First-principles data

LaAlAs2O6 (R-3, rhombohedral) by MACE-MPA-0 (machine-learned potential) → lowest Γ-point phonon frequency excluding acoustic modes (imaginary reported as negative) -66.86 cm-1
intermetallic FeNi9Pd2 (P4/mmm, tetragonal) by PET-OMat-S (machine-learned potential) → lowest Γ-point phonon frequency excluding acoustic modes (imaginary reported as negative) 97.82 cm-1